crystal & space group & system & theory & remark & result \\
\hline
ScInN2 & R-3m & +2% biaxial strain in the (0001) plane & PBEsol & - & strain-induced change in total energy 12.46 meV/atom; average in-plane stress (σ_xx + σ_yy)/2 (tensile > 0) 8.162 GPa \\
Ga2Te3 (gallium(III) telluride) & Cc, No. 9 & - & LDA & - & V/N 29 Å³ per atom \\
ordered Mn2In0.5Al0.5B2 & Cmmm, No. 65 & spins ferromagnetic & AM05 & doubtful: it includes the strain energy of another functional's geometry & E_f -0.4 eV per atom \\
C2 Nb1 Si1 & P3m1, No. 156 & P3m1 order with 38% unlike pairs & optB88-vdW & - & mean density of states in a window of roughly ±0.4 eV centred on E_F 0.404 states/eV per atom \\